Relaxed structures from a DFT study of Hf on Si's site at the perfect screw dislocation in Si (Fd-3m)

They can include metastable forms and reference structures, such as a clean host or a free molecule. Learned potentials proposed many of the starting structures, and made any amorphous part.

The defect in the dipole's cell (HfSi575), relaxed in r2SCAN:
576
Lattice="20.3435 -18.8596 1.9249 19.8426 18.8596 -1.9245 0 0 15.3992" pbc="T T T"
Si 28.891 9.82 -0.942
Si 13.284 8.965 -0.689
Si 26.658 9.075 -0.719
Si 13.281 6.61 -0.622
Si 15.504 9.773 -0.551
Si 24.412 13.01 -0.57
Si 17.766 5.876 -0.453
Si 24.438 5.924 -0.508
Si 19.974 9.04 -0.487
Si 22.196 9.845 -0.525
Si 15.501 12.132 -0.527
Si 22.189 12.204 -0.482
Si 24.451 3.569 -0.358
Si 19.984 6.683 -0.437
Si 17.72 12.936 -0.449
Si 22.238 2.762 -0.28
Si 17.794 3.522 -0.31
Si 17.697 15.292 -0.329
Si 19.909 16.105 -0.301
Si 19.846 18.457 -0.064
Si 15.736 0.365 -0.023
Si 39.053 0.387 -0.008
Si 13.571 -0.452 0.052
Si 26.626 -0.425 0.051
Si 5.596 0.442 0.076
Si 32.075 2.813 0.184
Si 34.404 3.474 0.287
Si 24.627 -3.53 0.407
Si 13.505 -2.81 0.361
Si 28.74 0.434 0.356
Si 5.487 2.786 0.352
Si 11.319 -3.699 0.645
Si 26.844 -2.738 0.556
Si 7.719 3.508 0.605
Si 11.307 -6.018 0.72
Si 7.712 5.883 0.702
Si 29.142 -6.671 0.84
Si 29.982 6.752 0.93
Si 9.055 -6.681 1.046
Si 9.926 9.016 0.971
Si 30.003 9.089 0.965
Si 9.927 6.652 1.051
Si 31.356 -5.897 1.179
Si 27.747 6.011 1.212
Si 12.162 9.763 1.19
Si 31.343 -3.521 1.266
Si 14.412 5.845 1.35
Si 25.546 9.851 1.254
Si 25.545 12.216 1.307
Si 6.763 -2.662 1.377
Si 12.208 2.678 1.352
Si 27.628 3.693 1.369
Si 16.635 6.644 1.446
Si 23.323 6.707 1.427
Si 16.628 9 1.389
Si 23.319 9.065 1.385
Si 18.848 9.806 1.436
Si 14.373 12.929 1.375
Si 4.545 -3.486 1.497
Si 33.562 -2.759 1.49
Si 14.429 3.487 1.499
Si 21.105 5.903 1.497
Si 18.838 12.162 1.47
Si 21.057 12.968 1.464
Si 10.287 -0.548 1.603
Si 25.485 2.781 1.609
Si 21.129 3.547 1.636
Si 21.029 15.322 1.595
Si 33.431 -0.398 1.728
Si 18.917 2.735 1.65
Si 23.318 -0.394 1.942
Si 2.195 0.416 1.895
Si 12.407 0.355 1.886
Si 18.989 0.385 1.916
Si 25.479 0.416 1.88
Si 35.672 0.376 1.869
Si 16.782 -0.43 1.961
Si 6.678 -0.337 2.022
Si 19.156 -16.121 2.161
Si 21.367 -15.308 2.191
Si 21.272 -3.546 2.217
Si 16.833 -2.783 2.19
Si 35.584 2.724 2.172
Si 21.348 -12.953 2.325
Si 19.086 -6.703 2.339
Si 14.62 -3.585 2.292
Si 23.48 -2.736 2.268
Si 4.361 3.573 2.278
Si 16.882 -12.219 2.362
Si 23.566 -12.151 2.403
Si 16.876 -9.861 2.418
Si 23.564 -9.794 2.439
Si 19.097 -9.059 2.378
Si 14.634 -5.939 2.421
Si 21.303 -5.9 2.352
Si 31.124 3.493 2.444
Si 14.662 -13.03 2.451
Si 25.786 -6.635 2.518
Si 10.155 -2.771 2.513
Si 12.414 -9.083 2.625
Si 25.784 -8.989 2.579
Si 12.418 -6.736 2.633
Si 28.032 -3.507 2.596
Si 28.024 -5.872 2.707
Si 8.819 2.869 2.652
Si 31.142 5.848 2.718
Si 8.712 0.563 2.929
Si 28.778 0.551 2.855
Si 28.878 9.866 2.937
Si 7.934 -5.864 3.041
Si 11.062 5.849 3.044
Si 32.506 -6.745 3.101
Si 28.904 2.865 3.119
Si 7.946 -3.495 3.154
Si 30.242 -2.775 3.219
Si 11.066 3.483 3.184
Si 13.287 6.636 3.233
Si 26.649 6.728 3.192
Si 13.279 8.998 3.165
Si 26.655 9.086 3.168
Si 15.505 9.783 3.292
Si 22.193 9.838 3.324
Si 15.496 12.14 3.31
Si 24.409 12.999 3.27
Si 34.698 -3.567 3.408
Si 17.759 5.869 3.396
Si 24.429 5.935 3.358
Si 19.979 6.677 3.411
Si 19.971 9.034 3.361
Si 22.187 12.196 3.365
Si 17.715 12.944 3.398
Si 36.915 -2.775 3.529
Si 3.396 -2.719 3.478
Si 15.569 2.699 3.482
Si 17.785 3.513 3.539
Si 24.411 3.581 3.521
Si 17.691 15.301 3.517
Si 19.904 16.109 3.549
Si 22.216 2.764 3.6
Si 36.86 -0.42 3.742
Si 3.243 -0.378 3.809
Si 26.751 -0.353 3.751
Si 15.608 0.357 3.837
Si 32.484 0.372 3.806
Si 39.071 0.388 3.809
Si 19.832 18.46 3.803
Si 13.382 -0.457 3.934
Si 20.094 -0.407 3.874
Si 5.409 0.436 3.892
Si 22.281 0.412 3.855
Si 22.494 -16.094 4.088
Si 17.985 -15.344 4.094
Si 17.948 -3.572 4.131
Si 20.158 -2.758 4.113
Si 30.38 -0.556 4.14
Si 13.491 -2.8 4.211
Si 5.479 2.794 4.2
Si 34.499 3.488 4.196
Si 18.005 -12.989 4.263
Si 24.688 -12.933 4.33
Si 20.226 -12.184 4.258
Si 20.219 -9.826 4.305
Si 22.441 -9.022 4.349
Si 15.753 -6.727 4.332
Si 22.435 -6.664 4.302
Si 17.971 -5.926 4.258
Si 24.63 -3.496 4.253
Si 32.268 2.7 4.301
Si 13.531 -12.243 4.421
Si 15.755 -9.084 4.359
Si 24.657 -5.858 4.399
Si 26.849 -2.679 4.376
Si 26.911 -12.153 4.505
Si 13.537 -9.89 4.499
Si 26.911 -9.799 4.519
Si 11.259 -3.521 4.461
Si 7.662 3.685 4.49
Si 11.265 -5.894 4.56
Si 7.672 6.003 4.567
Si 29.146 -6.69 4.695
Si 30.017 6.659 4.711
Si 29.14 -9.048 4.767
Si 9.931 9.022 4.823
Si 30.018 9.022 4.779
Si 9.043 -6.64 4.923
Si 9.925 6.665 4.896
Si 31.399 -6.024 5.014
Si 31.409 -3.705 5.083
Si 27.804 5.886 5.058
Si 12.16 9.774 5.067
Si 25.527 9.879 5.11
Si 6.773 -2.696 5.199
Si 12.219 2.65 5.231
Si 27.809 3.511 5.165
Si 14.412 5.833 5.198
Si 16.627 9.003 5.236
Si 23.31 9.07 5.242
Si 25.528 12.232 5.165
Si 14.386 12.903 5.234
Si 4.551 -3.503 5.335
Si 33.593 -2.807 5.349
Si 16.635 6.643 5.296
Si 23.312 6.713 5.285
Si 18.85 9.807 5.285
Si 18.841 12.165 5.315
Si 21.062 12.972 5.312
Si 8.692 0.532 5.45
Si 25.579 2.784 5.419
Si 14.439 3.471 5.354
Si 21.096 5.907 5.351
Si 21.037 15.33 5.44
Si 18.902 2.736 5.507
Si 21.109 3.553 5.5
Si 33.661 -0.445 5.633
Si 6.572 -0.372 5.727
Si 18.966 0.384 5.746
Si 25.679 0.439 5.691
Si 35.828 0.362 5.734
Si 16.777 -0.435 5.767
Si 23.457 -0.378 5.781
Si 2.197 0.414 5.789
Si 12.304 0.325 5.881
Si 19.139 -16.121 5.982
Si 21.36 -15.316 6.024
Si 16.823 -2.785 6.032
Si 14.614 -3.594 6.138
Si 21.286 -3.534 6.071
Si 23.502 -2.721 6.125
Si 35.665 2.703 6.052
Si 4.36 3.573 6.125
Si 21.353 -12.961 6.17
Si 16.879 -12.213 6.212
Si 19.098 -9.053 6.23
Si 19.091 -6.696 6.192
Si 21.311 -5.89 6.204
Si 14.656 -13.016 6.307
Si 23.572 -12.158 6.252
Si 16.876 -9.856 6.27
Si 23.565 -9.802 6.287
Si 14.631 -5.948 6.261
Si 12.406 -9.088 6.444
Si 25.792 -9.02 6.421
Si 12.408 -6.731 6.434
Si 25.785 -6.658 6.361
Si 28.007 -3.508 6.414
Si 8.824 2.754 6.358
Si 31.125 3.479 6.391
Si 28.01 -5.874 6.548
Si 10.163 -2.879 6.508
Si 31.14 5.847 6.569
Si 30.364 -0.585 6.656
Si 10.268 -0.574 6.782
Si 28.895 9.813 6.762
Si 7.913 -5.849 6.912
Si 30.257 -2.892 6.927
Si 11.044 5.845 6.887
Si 32.504 -6.731 6.999
Si 7.914 -3.487 7.041
Si 11.031 3.477 7.006
Si 26.658 6.726 6.984
Si 13.285 8.965 7.01
Si 26.659 9.075 6.984
Si 28.931 2.764 7.106
Si 13.281 6.61 7.077
Si 15.505 9.773 7.147
Si 24.409 13.011 7.134
Si 24.444 5.926 7.195
Si 19.972 9.042 7.216
Si 22.194 9.846 7.181
Si 15.503 12.13 7.17
Si 22.186 12.205 7.221
Si 34.717 -3.608 7.262
Si 3.413 -2.721 7.32
Si 15.583 2.707 7.345
Si 24.468 3.571 7.345
Si 17.766 5.879 7.25
Si 19.985 6.685 7.269
Si 17.721 12.933 7.25
Si 36.923 -2.787 7.39
Si 22.251 2.766 7.432
Si 17.793 3.524 7.4
Si 17.7 15.288 7.371
Si 19.911 16.104 7.398
Si 32.41 0.309 7.519
Si 36.884 -0.437 7.643
Si 19.851 18.456 7.637
Si 3.37 -0.376 7.668
Si 20.082 -0.404 7.699
Si 26.671 -0.372 7.728
Si 15.735 0.365 7.68
Si 22.289 0.412 7.656
Si 39.072 0.384 7.682
Si 13.57 -0.452 7.754
Si 5.595 0.441 7.774
Si 22.492 -16.092 7.933
Si 18.035 -15.339 7.951
Si 17.942 -3.565 7.977
Si 20.154 -2.754 7.958
Si 28.793 0.537 7.995
Si 5.485 2.785 8.047
Si 34.538 3.468 8.048
Si 18.013 -12.986 8.108
Si 20.231 -12.181 8.102
Si 17.965 -5.921 8.107
Si 24.645 -3.507 8.104
Si 13.504 -2.811 8.062
Si 24.692 -12.932 8.188
Si 20.223 -9.825 8.151
Si 15.752 -9.082 8.211
Si 22.444 -9.022 8.196
Si 15.746 -6.725 8.183
Si 22.437 -6.665 8.15
Si 24.66 -5.866 8.245
Si 26.867 -2.7 8.247
Si 32.321 2.634 8.151
Si 13.527 -12.231 8.278
Si 13.525 -9.866 8.346
Si 11.318 -3.7 8.346
Si 7.718 3.507 8.303
Si 26.906 -12.132 8.402
Si 26.909 -9.782 8.396
Si 11.307 -6.019 8.421
Si 7.712 5.882 8.401
Si 29.144 -6.677 8.539
Si 29.145 -9.04 8.618
Si 30.029 6.659 8.577
Si 30.031 9.023 8.637
Si 9.926 9.013 8.671
Si 9.056 -6.686 8.754
Si 9.926 6.65 8.75
Si 31.36 -5.91 8.879
Si 27.776 6.009 8.896
Si 12.162 9.758 8.891
Si 31.355 -3.537 8.968
Si 27.786 3.693 8.991
Si 25.55 9.848 8.957
Si 25.546 12.214 9.009
Si 6.76 -2.659 9.082
Si 12.204 2.678 9.053
Si 14.41 5.846 9.051
Si 16.633 6.647 9.147
Si 23.335 6.705 9.133
Si 16.625 9.004 9.092
Si 23.322 9.063 9.089
Si 18.845 9.808 9.138
Si 14.38 12.908 9.085
Si 4.541 -3.484 9.2
Si 33.6 -2.843 9.187
Si 14.424 3.488 9.2
Si 21.113 5.903 9.201
Si 18.836 12.164 9.173
Si 21.054 12.969 9.167
Si 10.285 -0.547 9.303
Si 25.598 2.793 9.277
Si 21.146 3.547 9.346
Si 21.025 15.323 9.299
Si 33.516 -0.514 9.428
Si 18.929 2.737 9.357
Si 23.343 -0.382 9.636
Si 35.724 0.35 9.57
Si 2.198 0.415 9.595
Si 12.404 0.355 9.586
Si 18.991 0.386 9.618
Si 25.511 0.432 9.567
Si 16.784 -0.43 9.662
Si 6.674 -0.335 9.725
Si 19.183 -16.122 9.833
Si 21.386 -15.305 9.874
Si 21.28 -3.54 9.915
Si 16.832 -2.783 9.89
Si 35.728 2.701 9.884
Si 21.352 -12.951 10.02
Si 19.089 -6.701 10.038
Si 14.62 -3.588 9.992
Si 23.491 -2.725 9.964
Si 4.362 3.573 9.975
Si 14.664 -13.028 10.148
Si 16.886 -12.221 10.06
Si 23.569 -12.149 10.1
Si 16.878 -9.862 10.117
Si 23.568 -9.791 10.137
Si 19.099 -9.057 10.076
Si 14.633 -5.943 10.12
Si 21.308 -5.895 10.05
Si 25.791 -6.631 10.216
Si 10.153 -2.771 10.212
Si 12.419 -9.089 10.322
Si 25.787 -8.986 10.277
Si 12.418 -6.74 10.331
Si 28.042 -3.502 10.286
Si 31.238 3.45 10.255
Si 28.028 -5.869 10.403
Si 8.813 2.869 10.352
Si 31.182 5.825 10.424
Si 28.815 0.555 10.519
Si 8.709 0.563 10.629
Si 28.901 9.829 10.614
Si 7.935 -5.866 10.743
Si 11.06 5.849 10.745
Si 32.508 -6.752 10.805
Si 28.966 2.857 10.826
Si 7.945 -3.495 10.856
Si 30.252 -2.778 10.914
Si 11.061 3.483 10.884
Si 13.284 6.635 10.934
Si 26.68 6.715 10.883
Si 13.277 8.997 10.868
Si 26.671 9.074 10.864
Si 15.503 9.782 11
Si 22.193 9.838 11.024
Si 15.495 12.138 11.026
Si 24.408 12.999 10.97
Si 34.712 -3.597 11.129
Si 17.759 5.87 11.095
Si 24.457 5.927 11.059
Si 19.98 6.678 11.11
Si 19.971 9.034 11.061
Si 22.186 12.196 11.065
Si 17.714 12.942 11.104
Si 36.923 -2.788 11.236
Si 3.392 -2.717 11.18
Si 15.567 2.699 11.181
Si 17.783 3.514 11.237
Si 24.498 3.571 11.211
Si 17.689 15.298 11.229
Si 22.273 2.767 11.297
Si 19.901 16.109 11.256
Si 26.78 -0.346 11.435
Si 32.551 0.26 11.446
Si 3.24 -0.377 11.513
Si 36.877 -0.435 11.461
Si 15.607 0.357 11.535
Si 22.298 0.415 11.55
Si 39.083 0.382 11.516
Si 19.829 18.459 11.516
Si 13.381 -0.457 11.633
Si 20.106 -0.402 11.57
Si 5.405 0.438 11.595
Si 22.497 -16.094 11.783
Si 18.082 -15.342 11.788
Si 17.953 -3.569 11.829
Si 20.165 -2.754 11.81
Si 30.401 -0.555 11.817
Si 24.639 -3.49 11.949
Si 13.491 -2.801 11.909
Si 5.472 2.796 11.903
Si 34.636 3.484 11.853
Si 18.018 -12.988 11.96
Si 24.688 -12.933 12.029
Si 20.235 -12.178 11.956
Si 20.226 -9.821 12.002
Si 22.447 -9.018 12.047
Si 15.757 -6.725 12.031
Si 22.44 -6.659 11.999
Si 17.975 -5.923 11.957
Si 32.521 2.534 11.97
Si 13.556 -12.24 12.127
Si 15.764 -9.082 12.06
Si 24.662 -5.853 12.097
Si 26.861 -2.674 12.068
Si 26.911 -12.153 12.203
Si 13.546 -9.886 12.198
Si 26.911 -9.798 12.218
Si 11.258 -3.522 12.158
Si 7.658 3.685 12.192
Si 11.267 -5.896 12.255
Si 7.67 6.003 12.267
Si 29.145 -6.69 12.394
Si 30.063 6.653 12.447
Si 29.139 -9.047 12.466
Si 9.929 9.024 12.523
Si 30.034 9.022 12.477
Si 9.053 -6.664 12.61
Si 9.923 6.666 12.596
Si 31.397 -6.025 12.714
Si 31.408 -3.707 12.786
Si 27.831 5.895 12.772
Si 12.158 9.777 12.769
Si 25.533 9.873 12.802
Si 6.771 -2.694 12.898
Si 12.216 2.649 12.929
Si 27.862 3.513 12.895
Si 14.411 5.832 12.897
Si 16.627 9.001 12.939
Si 23.314 9.066 12.936
Si 25.532 12.227 12.86
Si 14.378 12.916 12.947
Si 4.55 -3.502 13.036
Si 21.1 5.906 13.045
Si 16.633 6.641 12.996
Si 23.319 6.708 12.976
Si 18.849 9.806 12.985
Si 18.841 12.164 13.018
Si 21.062 12.972 13.013
Si 33.595 -2.819 13.059
Si 14.436 3.47 13.051
Si 21.037 15.329 13.142
Si 8.691 0.532 13.15
Si 18.91 2.736 13.195
Si 25.624 2.761 13.151
Si 21.121 3.551 13.181
Si 33.653 -0.462 13.355
Si 6.571 -0.37 13.428
Si 18.97 0.384 13.44
Si 25.703 0.415 13.393
Si 35.818 0.363 13.436
Si 16.78 -0.433 13.463
Si 23.466 -0.376 13.478
Si 2.194 0.414 13.497
Hf 30.65 3.661 13.505
Si 12.303 0.325 13.579
Si 19.171 -16.127 13.7
Si 21.381 -15.317 13.732
Si 16.826 -2.783 13.729
Si 14.615 -3.592 13.835
Si 21.29 -3.531 13.768
Si 23.507 -2.722 13.822
Si 35.68 2.707 13.769
Si 4.357 3.573 13.833
Si 21.355 -12.961 13.871
Si 16.894 -12.21 13.914
Si 19.105 -9.049 13.928
Si 19.095 -6.693 13.891
Si 21.314 -5.888 13.902
Si 14.678 -13.021 14.006
Si 23.573 -12.158 13.952
Si 16.886 -9.851 13.97
Si 23.565 -9.802 13.987
Si 14.634 -5.945 13.959
Si 12.42 -9.082 14.142
Si 25.792 -9.02 14.12
Si 12.409 -6.725 14.131
Si 25.784 -6.659 14.06
Si 28.003 -3.507 14.113
Si 8.823 2.755 14.059
Si 28.007 -5.873 14.246
Si 10.164 -2.881 14.205
Si 30.346 -0.575 14.349
Si 31.191 6.015 14.413
Si 10.268 -0.576 14.481
Si 7.917 -5.857 14.598
Si 30.249 -2.882 14.621
Si 11.044 5.845 14.587
Si 32.5 -6.728 14.702
Si 7.916 -3.493 14.733
Si 11.031 3.478 14.706
Si 26.653 6.724 14.69
Si 34.701 -3.589 14.988
Si 3.413 -2.72 15.021
Si 15.584 2.706 15.039
Si 36.912 -2.78 15.097
Si 28.834 2.684 15.058
Si 32.355 0.417 15.163
Si 3.371 -0.376 15.37
Si 20.082 -0.402 15.395
Si 36.86 -0.428 15.354
Si 22.289 0.41 15.352
Si 22.489 -16.092 15.65
Si 18.047 -15.344 15.662
Si 17.946 -3.558 15.676
Si 20.157 -2.752 15.656
Si 18.016 -12.99 15.814
Si 20.231 -12.184 15.804
Si 17.974 -5.912 15.806
Si 24.69 -12.931 15.89
Si 20.222 -9.829 15.852
Si 15.773 -9.057 15.91
Si 22.441 -9.028 15.896
Si 15.756 -6.707 15.882
Si 22.43 -6.674 15.851
Si 24.65 -5.882 15.946
Si 13.575 -12.18 15.98
Si 13.551 -9.829 16.044
Si 26.905 -12.131 16.103
Si 26.908 -9.781 16.096
Si 29.144 -9.036 16.318
